Computed values

compound & symmetry & case & theory & result \\
\hline
Al$_3$As$_2$Sb & #156 & (0001) biaxial strain, ε = +1% & PBEsol & energy relative to the unstrained cell 2.042 meV/atom; mean in-plane stress, positive in tension 1.331 GPa \\
wurtzite AlN & P63mc & -1% uniaxial strain along [0001] & SCAN+rVV10 & energy relative to the unstrained cell 1.200 meV/atom; uniaxial stress, positive in tension -3.405 GPa \\
Ba$_2$Bi$_2$O$_2$S$_3$ & #12 & (100) biaxial strain, ε = -1.5% & CHGNet 0.3.0 (machine-learned potential) & energy relative to the unstrained cell 0.842 meV/atom; mean in-plane stress, positive in tension -0.344 GPa \\
tetragonal PbTiO3 & P4mm & -3.6% uniaxial strain along [100] & SevenNet-0 (machine-learned potential) & energy relative to the unstrained cell 6.041 meV/atom; uniaxial stress, positive in tension -3.638 GPa \\
Al$_5$P$_2$As$_3$ & #119 & +2% (110) biaxial strain, out-of-plane dimension fixed & GFN1-xTB (tight binding) & energy relative to the unstrained cell 7.582 meV/atom; mean in-plane stress, positive in tension 2.690 GPa \\
wurtzite BeSe & #186 & shear strain of +4.5% between the [1-100] and [11-20] directions & GFN1-xTB (tight binding) & energy relative to the unstrained cell 7.488 meV/atom; shear stress 3.131 GPa \\
GaAlN2 & R-3m & +1.6% uniaxial strain along [11-20] & PBEsol & energy relative to the unstrained cell 3.101 meV/atom; uniaxial stress, positive in tension 6.919 GPa \\
Pb2Cd2S3Se & R-3m & +3.6% shear strain between [1-100] and [0001] & r2SCAN & energy relative to the unstrained cell 3.334 meV/atom; shear stress 1.237 GPa \\
Ti$_2$WNi & #225 & +1.5% [001] uniaxial strain, lateral dimensions fixed & MACE-MPA-0 (machine-learned potential) & energy relative to the unstrained cell 2.595 meV/atom; uniaxial stress, positive in tension 3.697 GPa \\
SnSiO$_4$ & #65 & shear strain of +1.5% between the [001] and [010] directions & rigid-ion Morse (force field) & energy relative to the unstrained cell 0.261 meV/atom; shear stress 0.599 GPa \\
SrRhGa & #129 & +1.5% (001) biaxial strain, out-of-plane dimension fixed & MACE-MPA-0 (machine-learned potential) & energy relative to the unstrained cell 3.344 meV/atom; mean in-plane stress, positive in tension 1.393 GPa \\
Cu$_3$Sn & #194 & shear strain of +1.5% between the [1-100] and [11-20] directions & PET-OMAD-S (machine-learned potential) & energy relative to the unstrained cell 0.028 meV/atom; shear stress 0.262 GPa \\